DFT results

TaIr2RuSi2 (I4mm) by OFR2 => TaRu3Si2–TaIr3Si2 mixing energy (P4/mmm endmembers as reference) -88.34 meV atom⁻¹
Ta2Ir5RuSi4 (I4/mmm) by OFR2 => TaRu3Si2–TaIr3Si2 mixing energy (P4/mmm endmembers as reference) -67.03 meV atom⁻¹